First-principles data

r2SCAN gives a Zn atom (bonded to 4 O; 2.36 Å from the defect) at interstitial H (charge -1; as a hydroxyl; nearest metals Zn at 2.4 Å, Zn at 2.4 Å, Zn at 2.4 Å, Zn at 2.9 Å and Zn at 3.0 Å) in InGaZnO4 in the amorphous state (remark: such values missed their lab check; a learned potential made the glass; metals trap two of the electrons, and in HSE06 such forms are almost never as stable as charge +1; includes a lasting rearrangement of the glass; the sign means little, as η is near 1) a ⁶⁷Zn NQCC (C_Q) of -19.9 MHz and an asymmetry parameter η of the electric field gradient tensor of 0.94.